Q: What does RPBE//rev-vdW-DF2 give for NH$_3$(a) → NH$_2$(a) + H(a) on Si-terminated NbSi$_2$(10$\bar{1}$2) predosed to a coverage of 5.9 N atoms/nm² (1.53 nm² cell) (remark: the surface itself rearranges; the layer rearranges into a lower form than its reference; an adsorbed state may be short-lived; the layer has a lower arrangement that the search missed; counts from the reactant's rearranged layer; the top may be too high, as its layer is in a higher form than the reactant's)?
A: The activation barrier from the adsorbed reactant is 1.32 eV.

Q: What does rev-vdW-DF2 give for SiH2Cl adsorbed on Si-terminated tetragonal WSi2(112) precovered with 12.9 O per nm² (1.24 nm² cell) (remark: the surface itself rearranges; may include a further rebuilding of the surface)?
A: The net Bader charge on the adsorbate is -0.10 e, the work function change on adsorption is -0.06 eV and the highest harmonic wavenumber of the adsorbate is 2162 cm-1.

Q: What does PBEsol on r2SCAN+rVV10 geometries give for (Ca, Zr) co-substituted perovskite BaTiO$_3$ (6 Ca on Ba sites and 6 Zr on Ti sites per 8 formula units) (one quasi-random cell, stress-free, space group Cc, pseudocubic axes a ≤ b ≤ c) (remark: not checked against measurements)?
A: The mean Born effective charge of Zr along a is 5.93 e, the mean Born effective charge of Zr along b is 5.93 e, the mean Born effective charge of Zr along c is 5.87 e, the mean Born effective charge of Ti along a is 5.75 e, the mean Born effective charge of Ti along b is 5.75 e and the mean Born effective charge of Ti along c is 5.15 e.

Task: estimate the r2SCAN+rVV10 result for GeH$_4$ adsorbed on GaN(0001) with OH on 3/4 of the top Ga atoms and H$_2$O on the remaining 1/4 (coverage 0.95 per nm², intact) (remark: the slab has an unscreened polarization field; the surface is metastable, as it has a lower form).
Answer: deformation energy of the surface 0.00 eV, deformation energy of the adsorbate 0.00 eV, interaction energy of the deformed adsorbate and surface -0.22 eV, nonlocal dispersion term of the adsorption energy -0.13 eV, zero-point energy change on adsorption 0.03 eV and highest harmonic wavenumber of the adsorbate 2176 cm-1

Q: What does r2SCAN meta-GGA give for a S atom occupying an O lattice site next to interstitial H ($\mathrm{S_{O}}$–$\mathrm{H_{i}}$) in alpha-quartz silicon dioxide (net spin 0 μB at charge +1 and 1 μB at charge 0, in a metastable form at charge 0) (remark: one charge is never the lowest (negative U); such energies were too low in their lab check)?
A: The vertical photoionization energy (electron release from charge 0) is 5.80 eV and the vertical emission energy if radiative (hole capture at charge 0) is 0.81 eV.

Task: estimate the HSE06 on r2SCAN geometries result for an In atom (bonded to 6 O; 3.87 Å from the defect) at an O vacancy holding one H (charge -1; as H on metal; the missing O was bonded to 4 In; nearest metals In at 1.8 Å, In at 2.1 Å, In at 2.5 Å, In at 2.5 Å and Ga at 3.4 Å) in amorphous phase of In-Ga-Zn-O with 4:1:1 cation stoichiometry (remark: such values missed their lab check, which had only other elements; a learned potential made the glass; it may ionize in a larger cell; metals trap two of the electrons, and in HSE06 such forms are almost never as stable as charge +1).
Answer: quadrupole coupling C_Q of ¹¹⁵In -126 MHz

Task: estimate the r2SCAN-D4/SMD//B3LYP-D4 result for the aqueous cleavage of the Si-O bond of Si(OSiH3)(CH3)2-OSiH3 (a cluster model of a low-k organosilicate) by F⁻ (3 further explicit waters, etchant at 1 mol/L, associative path) (remark: this method missed its lab check; the change with temperature is unreliable).
Answer: log10 of the Eyring rate per bond in s⁻¹ (80 °C, 1 mol/L of etchant) -0.6

Q: What does r2SCAN ΔSCF on r2SCAN+rVV10 geometries give for a C atom (in C5H7O2; bonded to 3 H and C; one of 2 alike) of the adsorbed product of the step Cu(acac)2 → Cu(acac)* + acac* on bare Rh(111) surface (coverage 1.01 per nm²) (remark: not checked against measurements; the product may have lower forms)?
A: The core-level C 1s binding-energy shift (relative to C bonded to 4 H in gaseous CH4, after adding the adsorbate-free surface's work function) is -1.66 eV, the initial-state part of the C 1s shift (relative to C bonded to 4 H in gaseous CH4, after adding the adsorbate-free surface's work function) is 1.43 eV and the final-state (screening) part of the C 1s shift (relative to C bonded to 4 H in gaseous CH4, after adding the adsorbate-free surface's work function) is -3.09 eV.

Q: What does rev-vdW-DF2 on r2SCAN+rVV10 geometries give for the reaction Si-H + H2S → Si-SH + H2 of one molecule with one Si-H bond in hydrogenated amorphous silicon, with 10% H (modelled as H12Si108) (at one 1.5 Å bond picked for a low transition state, with the attacked Si bonded to 1 H and 3 Si, and the leaving H to 1 Si) (remark: barely checked against measurements; a learned potential made the glass; other bonds change too; probably about 0.2 eV too low, to judge by coupled cluster on molecules; the highest of 3 saddles; includes the molecule's move from another atom, where it may react more easily; a higher saddle may lie on the way; the gap nearly closes, so one determinant may be unreliable)?
A: The activation barrier (from the molecule's lowest state beside the bond) is 0.73 eV.

Task: estimate the LAK on r2SCAN geometries result for an O atom (bonded to 2 In and 1 Zn; 3.21 Å from the defect) at an O vacancy (charge +2; the missing O was bonded to 2 In and 1 Zn; nearest metals In at 2.4 Å, Zn at 2.6 Å, In at 2.8 Å, In at 3.0 Å and In at 3.1 Å) in amorphous InZnO_x (In/Zn = 2/1) (remark: such values missed their lab check; a learned potential made the glass).
Answer: quadrupole coupling C_Q of ¹⁷O 4.01 MHz

Q: What does PBEsol ΔSCF on r2SCAN+rVV10 geometries give for a surface Hf atom (bonded to 7 O; 1.8 Å below the adsorbate-free surface's top heavy atom) beside intact adsorbed AlMeCl2 on hydroxylated monoclinic HfO2(-111), with 2.3 terminal OH and 2.3 bridging OH per nm² (coverage 0.76 per nm²) (remark: its lab check passed, but had no case like this; its calibration, in a metal, may not carry over; a bond of the surface opens; less sure for a transition metal in a compound)?
A: The core-level Hf 4f7/2 binding energy (from the vacuum level of the adsorbate-free surface, calibrated to one measured line) is 21.10 eV.

Task: estimate the r2SCAN on HSE06 geometries result for a Ga atom occupying a Si lattice site next to a Ga atom occupying a Si lattice site ($\mathrm{Ga_{Si}}$–$\mathrm{Ga_{Si}}$) in 4H-silicon carbide [P6$_3$mc, No. 186] (4H polytype, charge -1, spin 1/2, on the hexagonal site of Si and the hexagonal site of Si, about Cs symmetry, nucleus: Si with 4 C at 1.82 to 1.90 Å, 1.82 Å from the atom with the most spin).
Answer: net spin on the atom (in its Voronoi cell) 0.001 electrons

Task: estimate the ωB97X-D3(BJ) result for the transition state of the gas-phase protolysis Al(CH3)(OH)Cl + H2O → Al(OH)2Cl + CH4 (singlet path).
Answer: H-C distance (forming bond) 1.47 Å and H-C Mayer bond order (forming bond) 0.38

Q: What does r2SCAN ΔSCF on r2SCAN+rVV10 geometries give for an N atom (in C6H18N3Ti; bonded to 2 C and Ti; one of 2 alike) of the adsorbed product of the step Ti(NMe2)4 → Ti(NMe2)3* + NMe2* on bare Co(0001) surface (coverage 1.19 per nm²) (remark: not checked against measurements; the product may have lower forms)?
A: The initial-state part of the N 1s shift (relative to N bonded to 2 C and Ti in gaseous Ti(NMe2)4, after adding the adsorbate-free surface's work function) is 1.94 eV.

Task: estimate the RPBE+D4 result for diffusion of the pair of substitutional S and a vacancy on Al sites along the coincidence interface of Al3Sc(111) with two sheets of graphene (matched at 3:16 surface cells, rotated by 30°, graphene strained by 1.8% and 1.8%) (remark: the same calculation in r2SCAN missed its lab check; an idealized interface).
Answer: migration barrier (along [10-1]) 1.56 eV, migration barrier (along [-12-1]) 1.56 eV, migration barrier in the easiest direction minus the bulk's 0.17 eV and migration barrier in the easiest direction minus the bulk's, plus the segregation energy -1.96 eV

Task: estimate the LAK on r2SCAN geometries result for heavily doped InSb (F-43m) with 3.12% substitution of Sb by Sn ([Sn] = 4.5×10²⁰ cm⁻³) (periodic array of neutral dopants, at the undoped r2SCAN+rVV10 lattice, no spin-orbit coupling) (remark: the same calculation in HSE06 missed its lab check).
Answer: calculated change in the band gap (undoped host with as many holes in jellium) -0.002 eV, rise of the absorption edge (undoped host with as many holes in jellium) 0.397 eV, optical effective mass (undoped host with as many holes in jellium) 0.381 m_e and unscreened plasma energy (undoped host with as many holes in jellium) 1.28 eV

Q: What does r2SCAN meta-GGA give for an O atom (bonded to 1 Ga and 2 Zn; 3.17 Å from the defect) at an O vacancy holding two H (charge 0; as two H on metals; the missing O was bonded to 1 Ga and 2 Zn; nearest metals Ga at 1.9 Å, Zn at 1.9 Å, Zn at 2.1 Å, Zn at 3.1 Å and Ga at 3.3 Å) in amorphous In-Ga-Zn oxide (In:Ga:Zn = 1:1:2) (remark: such values missed their lab check; a learned potential made the glass)?
A: The quadrupole coupling C_Q of ¹⁷O is 4.71 MHz and the field-gradient asymmetry η is 0.66.

Task: estimate the r2SCAN+rVV10 result for a lone Ti ad-atom directly on InAs(110), with no layer in between (remark: this method missed its lab check on metal adatoms; functionals disagree on its spin; one such structure, met by chance).
Answer: adsorption energy from the free atom, once it has entered or rearranged the surface -3.966 eV

Q: What does r2SCAN on HSE06 geometries give for a C atom occupying an O lattice site next to a Fe atom occupying a Ga lattice site ($\mathrm{C_{O}}$–$\mathrm{Fe_{Ga}}$) in beta-gallia (charge +3, spin 2, on the Ga site with 6 O at a mean 2.00 Å and the O site with 3 Ga at a mean 1.87 Å, about Cs symmetry, nucleus: Ga with 3 O at 1.82 to 1.91 Å, 2.64 Å from the atom with the most spin, mean of 2 alike)?
A: The quadrupole coupling eQVzz/h of ⁶⁹Ga is -23.9 MHz and the net spin on the atom (in its Voronoi cell) is 0.015 electrons.

Task: estimate the r2SCAN meta-GGA result for Cu on the Sc site at the coincidence interface between Al$_3$Sc(111) and N-terminated TaN(0001) in the WC structure (one solute atom per 0.87 nm², matched at 1:4 surface cells, rotated by 0°, TaN strained by -1.6% and -1.6%) (remark: this method missed its lab check; an idealized interface, with no sites tried inside the TaN; the conductor would break within itself first; the fracture surfaces are metastable).
Answer: Rice-Wang change in the work of separation per solute atom (negative if embrittling) (solute on the Al3Sc fracture surface) 0.00 eV and change in the work of separation per area (solute on the Al3Sc fracture surface) 0.00 J/m²

Task: estimate the TASK result for C on Si's site near the interface of SiO2 on the polar faces of 4H-SiC (model 3) (1.6 Å into the 4H-SiC from interface 2, the C face, (000-1), of 4H-SiC against SiO2, at a site bonded to 4 C) (remark: one site in one model; a metastable level in HSE06; includes a wider rearrangement of the stack; the same calculation in HSE06 missed its lab check).
Answer: transition level above valence band of 4H-SiC (-1/-2) 2.70 eV

Q: What does HSE06 on r2SCAN+rVV10 geometries give for zinc blende AlN with Sr on 4.17% of the cation sites and Si on 4.17% of the cation sites (stress-free, one quasi-random Al44Sr2Si2N48 cell) (remark: not checked against measurements)?
A: The energy relative to the wurtzite phase is 70.3 meV per formula unit.

Q: What does DFT (PBEsol) give for tetragonal (P42/nmc) HfO2 with N on 1.56% of the anion sites and H on 1.56% of the anion sites (stress-free, Hf32O62NH cell) (remark: not checked against measurements)?
A: The mean optical permittivity is 5.27.

Q: What does ωB97M-V//ωB97X-D3(BJ) give for gas-phase electron-impact dissociative ionization of NbCl$_5$·py to NbCl$_5$⁺ + neutral pyridine, with 2 electrons outgoing (py: pyridine) (remark: not checked against measurements)?
A: The thermochemical threshold energy at 0 K is 11.35 eV.

Task: estimate the HSE06-D3(BJ) on r2SCAN+rVV10 geometries result for a single sulfur atom on a pristine suspended single-layer 1H-MoS$_2$ membrane (at the transition state for passing through) (remark: bonds of the sheet break open; the guest pulls one of the sheet's atoms from its place; changing places with one of the sheet's atoms may be far easier).
Answer: calculated gap between the filled and empty levels at Γ (in a periodic sheet of 81 atoms) 1.30 eV

Task: estimate the transition-state theory on PBEsol result for a single Al adatom at an A-type step on Al(111) with 50% Ti in the edge row, at every other site (remark: the same calculation in r2SCAN+rVV10 missed its lab check on barriers; probably depends on the cell's size; the added element's arrangement is assumed; the prefactor is assumed, and may be tenfold off; only a scale, as the barrier is under 3 kT).
Answer: rate per path of descending the step by exchange (250 °C) 8e+11 s⁻¹ and rate per path of descending the step by exchange (400 °C) 1.3e+12 s⁻¹

Task: estimate the rev-vdW-DF2 result for an ordered monolayer of the phosphonic acid C12H27O3P (R-PO(OH)2 → RPO3H* + H*, R = dodecyl, H* on a surface anion) on bare (110)-oriented RuO$_2$ surface (2.55 molecules per nm², 1 per cell) (remark: this kind of calculation missed its lab check; r2SCAN+rVV10's magnetism here may be an artefact; without spin, though the layer may be magnetic).
Answer: monolayer thickness (from the uncoated surface's top atom to the molecules', not counting H) 9.0 Å

Task: estimate the r2SCAN meta-GGA result for a Ga atom (bonded to 4 O; 3.87 Å from the defect) at interstitial H (charge -1; as a hydroxyl; nearest metals Zn at 2.4 Å, Zn at 2.5 Å, Ga at 2.6 Å, Ga at 2.7 Å and Zn at 2.7 Å) in amorphous GaZnO_x (Ga/Zn = 1/1) (remark: not checked against measurements; a learned potential made the glass; metals trap two of the electrons; includes a lasting rearrangement of the glass; without the cell's charged background, about 0.2 eV higher per unit of positive charge; with the core hole its sign may differ).
Answer: initial-state Ga 1s binding-energy shift (relative to its element's mean in the defect-free film) -0.34 eV and initial-state Ga 1s binding-energy shift (relative to the same atom without the defect) -0.46 eV

Task: estimate the r2SCAN+rVV10 result for Bi2 on S-deficient monolayer MoS$_2$ (freestanding, one S vacancy per 16 top S sites) (lowest form found, unreacted with the surface) (remark: this method missed its lab check; the flat form isn't level).
Answer: binding energy per atom against free atoms (positive if bound) 1.94 eV

Q: What does RPBE//rev-vdW-DF2 give for CH adsorbed on Ir(211) with an O precoverage of 3.7 nm⁻² (1.09 nm² cell) (remark: the same calculation in rev-vdW-DF2 missed its lab check on clean surfaces)?
A: The formation energy (against CH4(g) and H2(g)) is 1.19 eV and the change in adsorption energy from the clean surface (positive if weaker) is 0.38 eV.

Q: What does r2SCAN+rVV10//rev-vdW-DF2 give for SiH$_2$CH$_3$ adsorbed on Si-terminated PtSi(011) (axes b < a < c) precovered with 5.1 F per nm² (1.58 nm² cell) (remark: the same calculation in rev-vdW-DF2 missed its lab check on clean surfaces)?
A: The formation energy (against CH4(g), SiH4(g) and H2(g)) is -0.29 eV and the change in adsorption energy from the clean surface (positive if weaker) is 0.63 eV.

Q: What does r2SCAN with half a core hole give for a hydroxyl's O at interstitial H (charge +1) in amorphous GaZnO_x (Ga/Zn = 1/5) (remark: such values missed their lab check; a learned potential made the glass; some sites include a lasting rearrangement of the glass)?
A: The centroid of the O K-edge absorption (over 528 to 548 eV, with 1 eV broadening, calibrated to ZnO's measured peak, mean over 28 sites) is 540.19 eV, the centroid of the O K-edge absorption (over 528 to 548 eV, with 1 eV broadening, calibrated to ZnO's measured peak, lowest of 28 sites) is 539.85 eV, the centroid of the O K-edge absorption (over 528 to 548 eV, with 1 eV broadening, calibrated to ZnO's measured peak, highest of 28 sites) is 540.68 eV, the scatter (1σ) of the centroid of the O K-edge absorption (over 28 sites) is 0.22 eV, the centroid of the O K-edge absorption (over 528 to 548 eV, with 1 eV broadening, calibrated to ZnO's measured peak, mean over the 5 sites where it's bonded to 1 Ga and 2 Zn) is 540.08 eV and the centroid of the O K-edge absorption (over 528 to 548 eV, with 1 eV broadening, calibrated to ZnO's measured peak, mean over the 19 sites where it's bonded to 3 Zn) is 540.22 eV.